Calculated properties

Formula, Space group, System, Theory, Remark, Work function φ [eV]
(100) SrScPt₂Zn surface, No. 119, thickness t = 10.4 Å, HSE12s, -, 3.47
(112̄0) Ta₂VO₆ surface, No. 162, thickness t = 7.7 Å, r2SCAN, -, 4.50
(112̄0) Ba₂CaBiO₆ surface, No. 148, thickness t = 9.2 Å, r2SCAN+D3(BJ), -, 6.18
(110) NbNiSn surface, No. 216, thickness t = 8.4 Å, r2SCAN, -, 4.75
PdAu2In, I-4m2, "(100) surface, 8.2 Å film", PBEsol, -, 4.70
TiCoGe, -, "(10-10) film, about 10 Å thick (on the ordered crystal's own axes), with Pd for the outermost Co", vdW-DF-C09, -, 4.77
MnNiSn, F-43m, "(110) surface, 4.1 Å film", r2SCAN, -, 4.25
Ag2Al, C2/c, "(110) surface, 8.2 Å film", vdW-DF2, doubtful: a label or description may not fit the structure that was computed, 4.24
BaRh2In, R-3m, "(11-20) surface, 9.2 Å film", vdW-DF-C09, -, 2.93
(100) TaNbNi surface, No. 70, thickness t = 3.8 Å, PBEsol, -, 4.44
(100) Pd₃S surface, No. 63, thickness t = 3.7 Å, HSE06, doubtful, 4.38
(110) Ta₂AuAl surface, No. 99, thickness t = 10.1 Å, HSEsol, -, 4.55
(100) FePdP surface, No. 129, thickness t = 10.8 Å, PBEsol, -, 4.76
(100) ordered InAs₀.₅Sb₀.₅ surface, No. 129, thickness t = 5.7 Å, mBEEF, -, 4.63
(001) V₁₁Mo surface, No. 71, thickness t = 12.6 Å, PBEsol, -, 4.85
(112̄0) BaGeAs surface, No. 187, thickness t = 13.7 Å, HSE06, -, 3.29